{"compound": "GaSc5N6", "space_group": "P-6m2", "system": "+3% uniaxial strain along [0001]", "method": "PBEsol", "electron effective mass m* [m0]": 0.53}
{"compound": "ScInAl2N4", "space_group": "P3m1", "method": "r2SCAN", "electron effective mass m* [m0]": 0.31}
{"compound": "In3GaTe2Se2", "space_group": "P3m1", "system": "+2% uniaxial strain along [1-100]", "method": "r2SCAN+D4", "electron effective mass m* [m0]": 0.10}
{"compound": "Al2SnWO8", "space_group": "Cm", "system": "+2.25% shear strain between [100] and [010]", "method": "PBE", "remark": "doubtful", "electron effective mass m* [m0]": 2.15}
{"compound": "TiGe2O6", "space_group": "C2", "system": "+1.5% uniaxial strain along [001]", "method": "PBEsol", "electron effective mass m* [m0]": 1.39}
{"compound": "CsGeI2Br", "space_group": "Pmmm", "system": "+1% uniaxial strain along [100]", "method": "PBE", "remark": "doubtful", "electron effective mass m* [m0]": 0.21}
{"compound": "TiSi2O6", "space_group": "C222", "method": "r2SCAN", "remark": "doubtful", "electron effective mass m* [m0]": 3.61}
{"compound": "Cu2BiSbS4", "space_group": "P21/m", "system": "-2.4% uniaxial strain along [010]", "method": "PBE", "electron effective mass m* [m0]": 0.48}